According to r²SCAN, KInC2O6 (R-3, no. 148) has an average volume per atom of 13 A^3/atom.
At the PBEsol+DMFT level, Cr4CoNiB4 (Pmmm, no. 47) shows a largest persistent d-electron local moment in the paramagnet of 0.225 μB, a largest equal-time local magnetic moment of any d shell of 1.937 μB and a quasiparticle mass renormalization of 1.306.
According to r²SCAN, Ge4SeTe3 (Cm, no. 8) has an average volume per atom of 27 A^3/atom.
At the HISS level, ditantalum silicide (Ta2Si) (I4/mcm, no. 140) shows an average DOS within approximately ±0.2 eV of the Fermi level of 0.345 states/eV per atom.
According to HSE06, YGe2 (I41/amd) (-1% biaxial strain in the (001) plane) has a calculated electronic band gap of 0.0 eV. As measured, unstrained YGe2 (Cc (tetragonal), I41/amd) has a band gap of 0 eV (a metal, no gap).
At the LDA level, RbLiH2Br2Cl2 (C2) (+1.2% uniaxial strain along [010]) shows a calculated electronic band gap of 4.4 eV.
According to MACE-MPA-0 (machine-learned potential), CaMgMn4O10 (Amm2) (remark: not the ground state) has an average volume per atom of 14 A^3/atom.
According to GGA-PBEsol, MnPtPd2 (P4/mmm) has an elastic stiffness c13 of 173.7 GPa, an elastic stiffness c33 of 279.4 GPa, an elastic stiffness c44 of 112.6 GPa, a largest atomic spin magnetic moment of 3.712 μB, a magnetocrystalline anisotropy K per atom (K > 0 for an easy axis) of -0.188 meV atom⁻¹ and a volumetric magnetocrystalline anisotropy Kmc (positive for easy axis, negative for easy plane) of -2.106 MJ/m³.